PBE run on Li2ZnOSe in P4/mmm, +1.2% uniaxial strain along [100] finished: atomic volume = 13 Å³/atom
revPBE+D3 run on w-BN in P63mc, +2.4% biaxial strain in the (0001) plane finished: ΔE vs. the undeformed cell = 22.34 meV per atom, average in-plane normal stress (+ tensile, − compressive) = 24.03 GPa
LDA run on ScInGaN₃ in #15 finished: calculated lowest direct bandgap = 1.540 eV
PBE run on ReW2O9 in P-3m1, -3% uniaxial strain along [11-20] finished: atomic volume = 14 Å³/atom
LDA run on GaSe, 2D slab (remark: without LO-TO splitting) finished: ω_max(Γ) = 312 1/cm
SevenNet-l3i5 (machine-learned potential) run on Mg5Zn2O7 in I4/mmm finished: atomic volume = 10 Å³/atom
r2SCAN run on GaIn₄P₄As in #160 (remark: without LO-TO splitting) finished: ω_max(Γ) = 360 1/cm
PBE run on Mg3Zn2O5 in I4/mmm, at 5 GPa finished: atomic volume = 10 Å³/atom
PBEsol run on Hg₂TeS in #123 finished: atomic volume = 24 Å³/atom
PBE run on MgPt₄Sn in #216 finished: calculated density = 14.07 g/cm3, avg. NN distance rNN = 2.833 Å, length of lattice vector a = 7.583 Å, avg. NN distance at the Pt site (6 neighbors) = 2.681 Å
PBEsol run on Ti₂NbN₃ in #164, ε_biax = +1.6% in the (0001) plane finished: atomic volume = 10 Å³/atom
PBE run on Mg₂Pb₂Se₃Te in #156 finished: atomic volume = 35 Å³/atom